Computed values

Q: What does HSE06 on r²SCAN geometries give for MgZnO2 in space group Pmc2₁ doped to 2.6×10²¹ cm⁻³ with Mo on the Zn sublattice (12.5% of sites) (ordered alloy, periodic array of neutral dopants, at the undoped r2SCAN lattice, site symmetry m, no spin-orbit coupling) (remark: not checked against measurements; the host is distorted throughout the cell; another form is close in energy, and other methods may prefer it; the valence band edge is ill-defined)?
A: The calculated average majority-spin Mo d-level energy in the gap above the valence-band edge is 1.98 eV, the calculated lower band edge of the majority-channel Mo d gap level with respect to the VBM is 1.81 eV, the calculated top of the majority-spin Mo d level in the gap above the valence band edge is 2.34 eV, the filling of the majority-spin Mo d level in the gap is 100 % and the Mo-projected weight of the spin-majority Mo d gap state is 68 %.